Computed values

Within RPBE//r2SCAN+rVV10, the reaction Hf* + 4 Cl* + C2H6(g) → Hf vacancy + HfCl3(C2H5)(g) + HCl(g) at a top Hf atom (originally bonded to 4 O and 3 Cl) on chlorinated monoclinic HfO2(-111), with 9.2 Cl per nm² (1.31 nm² cell) (remark: r2SCAN+rVV10 missed its lab check on which materials etch; includes the strain of a crowded layer; may include a rearrangement of the surface) is found to have a total reaction energy per atom removed of -0.33 eV.
Within ωB97M-V/C-PCM//B3LYP-D4, the oxidative attack of H2O2 on the Si–Ge bond of the SiH2(OH)–Ge(SiH3)3 cluster model of SiGe in water (3 more waters included explicitly, 1 mol dm⁻³ etchant, oxidation proceeds stepwise) (remark: this method missed its lab check; ωB97M-V's barriers for Ge and SiGe are far above those from measured etch rates) is found to have a Gibbs energy of activation at 25 °C taken as the largest increase from the reactants or any preceding minimum of 91.7 kJ/mol and a base-10 logarithm of the per-bond Eyring rate in s⁻¹ at 25 °C and an etchant concentration of 1 mol L⁻¹ of -3.3.
The reaction Si-O + HCl → Si-Cl + H-O of one molecule with one Si-O bond in methyl-terminated OSG (SiCOH) with Me/Si = 1.0 (Si22C22O33H66 cell) (at one 1.63 Å bond picked as typical, with the attacked Si bonded to 3 O and 1 C, and the leaving O to 2 Si at an angle of 133° to the bond, before the molecule comes) was studied in r2SCAN+rVV10 (remark: the glass is a bond-switching model), where its net Bader charge of the silicon atom under attack equals 3.15 e and its atoms-in-molecules (AIM) net charge of the leaving oxygen equals -1.64 e.
Within r2SCAN meta-GGA, an O atom (bonded to 3 In; to 2 In and 1 Zn without the defect; 2.57 Å from the defect) at interstitial H (charge -1; as H on metal; nearest metals Zn at 1.6 Å, In at 2.1 Å, Zn at 2.6 Å, Zn at 2.7 Å and Zn at 3.1 Å) in amorphous indium gallium zinc oxide with an atomic ratio of In:Ga:Zn = 3:1:2 (remark: such values missed their lab check; a learned potential made the glass; usually not the lowest form at this charge) is found to have a ¹⁷O C_Q of 5.08 MHz and an electric field gradient asymmetry parameter of 0.40.